Computed values

Tm$_3$Pt$_4$ (R$\bar{3}$) | DFT (r2SCAN) | imaginary part of the interband dielectric function at 3 eV 13 | imaginary part of the interband dielectric function at 5 eV 7.4
Nb2B3 (Cmcm) | DFT (r2SCAN) | imaginary part of the interband dielectric function at 0.5 eV 89 | imaginary part of the interband dielectric function at 0.75 eV 64 | imaginary part of the interband dielectric function at 1 eV 42 | imaginary part of the interband dielectric function at 1.25 eV 27 | imaginary part of the interband dielectric function at 1.5 eV 23 | imaginary part of the interband dielectric function at 2 eV 18
Au$_4$Si (C222$_1$) | DFT (r2SCAN) | imaginary part of the interband dielectric function at 0.5 eV 26 | imaginary part of the interband dielectric function at 0.75 eV 27 | imaginary part of the interband dielectric function at 1 eV 39 | imaginary part of the interband dielectric function at 1.25 eV 48 | imaginary part of the interband dielectric function at 1.5 eV 44 | imaginary part of the interband dielectric function at 2 eV 31
Rh$_2$GaAl (Fm$\bar{3}$m) | DFT (r2SCAN) | imaginary part of the interband dielectric function at 3 eV 12 | imaginary part of the interband dielectric function at 5 eV 4.6
LaCo$_2$P$_2$ (P4/nmm) | DFT (r2SCAN) | imaginary part of the interband dielectric function at 3 eV 11 | imaginary part of the interband dielectric function at 5 eV 9.6
LaMgZn$_2$ (Fm$\bar{3}$m) | DFT (r2SCAN) | imaginary part of the interband dielectric function at 3 eV 12 | imaginary part of the interband dielectric function at 5 eV 5.6
LiIr$_5$Be$_6$ (Immm) | DFT (r2SCAN) | imaginary part of the interband dielectric function at 3 eV 13 | imaginary part of the interband dielectric function at 5 eV 7.6
Ta$_5$Se$_2$ (I4/mmm) | r2SCAN+rVV10 | imaginary part of the interband dielectric function at 0.5 eV 41 | imaginary part of the interband dielectric function at 0.75 eV 30 | imaginary part of the interband dielectric function at 1 eV 25 | imaginary part of the interband dielectric function at 1.25 eV 22 | imaginary part of the interband dielectric function at 1.5 eV 27 | imaginary part of the interband dielectric function at 2 eV 18